DFT results

r²SCAN run on monoclinic gallium oxide, substitutional selenium impurity at the oxygen site, at the O site with 3 Ga neighbors (average distance 1.91 Å), spin moment 1 μB in the +3 charge state and 0 μB in the +2 charge state (remark: one charge is never the lowest (negative U); this method missed its lab check) finished: (3+/2+) defect level above the top of the valence band = 0.05 eV, (3+/2+) defect level below the bottom of the conduction band = 2.98 eV
HSE06 on r²SCAN geometries run on Ga-Zn-O in the amorphous phase (Ga:Zn at. ratio 1:1), O atom (bonded to 1 Ga and 2 Zn; to 2 Ga and 2 Zn without the defect; 1.96 Å from the defect) at an O vacancy (charge +2; the missing O was bonded to 4 Zn; nearest metals Zn at 1.8 Å, Zn at 2.1 Å, Zn at 2.4 Å, Zn at 2.5 Å and Ga at 3.0 Å) (remark: such values missed their lab check; a learned potential made the glass) finished: nuclear quadrupole coupling constant C_Q of ¹⁷O = 4.63 MHz
HISS run on C on O's site near the interface of amorphous Al2O3 on β-Ga2O3(-201), 3.4 Å into the β-Ga2O3 from interface 1 (remark: one site in one model; shallow levels aren't counted; includes a wider rearrangement of the stack; a more oxidized form may be more stable; its depth differs with its charge) finished: stable charge with the Fermi level at the VBM of β-Ga2O3 = 4 e, most stable charge state q with Fermi level at the conduction-band minimum of β-Ga2O3 = -2 e
ωB97M-V//r²SCAN+rVV10 run on NH2 on amorphous Ta2O5 with 4.7 OH/nm², 0.79 intact molecules per nm² (remark: not checked against measurements; one small patch, and a learned potential made the glass; the surface is metastable, as it has a lower form; at best metastable, as a reacted form is lower in r2SCAN+rVV10) finished: adsorption energy (negative if bound) = -0.85 eV
DD-PBE0 on r²SCAN geometries run on an extra Tl atom in amorphous Al2O3, charge +2, Fermi level at mid-gap, mean over cells' lowest sites (remark: not checked against measurements; a learned potential made the glass; charge or spin leaves the guest in some cells; the glass settled further in some cells) finished: E_sol (ref. free Tl atom) = 0.58 eV
LAK on r²SCAN geometries run on amorphous multicomponent oxide with In, Ga and Zn cations in a mole ratio of 3:1:1, O atom (bonded to 3 In and 1 Ga; 3.77 Å from the defect) at interstitial H (charge -1; as a hydroxyl; nearest metals Ga at 2.4 Å, In at 2.5 Å, In at 2.6 Å, Ga at 2.9 Å and In at 3.1 Å) (remark: such values missed their lab check; a learned potential made the glass; it may ionize in a larger cell; metals trap two of the electrons, and in HSE06 such forms are almost never as stable as charge +1; includes a lasting rearrangement of the glass) finished: nuclear quadrupole coupling constant C_Q of ¹⁷O = 2.19 MHz
B3LYP-D4/C-PCM with 12 explicit outer waters run on [Ru(HO2)3(H2O)3]+ in aqueous media, octahedral, singlet, ligand bound by 3 O, protonated at O ×3; ligand, in any protonation state: peroxide finished: ⟨r(Ru–O_lig)⟩ = 1.871 Å, average Ru–Ow bond distance = 2.147 Å, number of hydrogen bonds accepted from the solute by outer-shell water molecules = 8, number of hydrogen bonds donated to the solute by outer-shell water molecules = 3
r²SCAN run on diffusion of Ar along the coincidence interface between Rh(111) and Ti-terminated TiN(111), 16:13 surface unit cells, twist angle 13.9°, in-plane strain in TiN of -0.4% and -0.4% (remark: this method missed its lab check; an idealized interface) finished: activation energy for diffusion along [-101] (including any defect formation energy) = 2.49 eV, activation energy for diffusion along [1-21] (including any defect formation energy) = 2.49 eV, activation energy difference relative to bulk diffusion, along the easiest direction = -0.22 eV, activation enthalpy of s·δ·Dgb relative to volume diffusion, lowest-energy direction = -1.11 eV